First-principles data

compound; space group; case; theory; remark; defect formation enthalpy ΔHf [eV]
PbSn2S3; P-1, no. 2; neutral tin on the lead site (Sn_Pb), 36-atom cell, from the pure elements; GGA-PBEsol; -; -0.02
InGa5P2As4; Cm; neutral Ga-on-As antisite (site 2 of 4), 36-atom cell, from the pure elements; MACE-MPA-0 (machine-learned potential); -; 1.23
ordered PtS0.25SeTe0.75; Cm, no. 8; neutral sulfur on the platinum site (S_Pt) (next to 5 Se and 1 Te), 24-atom cell, from the pure elements; MACE-MPA-0 (machine-learned potential); doubtful: it includes the strain energy of another functional's geometry; 2.04
La2Au4Al3Si; P-4m2, no. 115; neutral silicon on the gold site (Si_Au) (site 1 of 3), 30-atom cell, from the pure elements; OFR2; doubtful: it includes the strain energy of another functional's geometry; 0.54
Ir7Al; Fm-3m, no. 225; neutral iridium-site vacancy (V_Ir) (next to 12 Ir), 32-atom cell, Al-rich; rev-vdW-DF2; doubtful: it includes the strain energy of another functional's geometry; 2.19
Y2IrPt3Al4; P-4m2; neutral Y vacancy, 40-atom cell, from the pure elements; r²SCAN+SOC; doubtful: it includes the strain energy of another functional's geometry; 4.31
CoGeTe; Pbca, no. 61; neutral native germanium interstitial (Ge_i), 24-atom cell, from the pure elements; GGA-PBEsol; -; 3.47
Tl2HgSiSe4; I-42m; neutral Hg vacancy, 32-atom cell, from the pure elements; GGA-PBEsol; -; 1.76
NbPt7; C2/m, no. 12; neutral platinum-site vacancy (V_Pt) (next to 1 Nb and 11 Pt), 32-atom cell, Pt-rich; BEEF-vdW; doubtful: it includes the strain energy of another functional's geometry; 1.34
Ca3Pt3Cu; Cmcm, no. 63; neutral calcium-site vacancy (V_Ca) (14-fold site), 42-atom cell, from the pure elements; r²SCAN; -; 3.09
ordered Ga0.2Al0.8As0.4Sb0.6; P1, no. 1; neutral oxygen interstitial (O_i), 40-atom cell, from the pure elements; r²SCAN+D4; doubtful: it includes the strain energy of another functional's geometry; -1.69
Sc5N4; R-3m, no. 166; neutral scandium-site vacancy (V_Sc) (site 3 of 3), 36-atom cell, N-rich; r²SCAN+D3(BJ); -; 1.85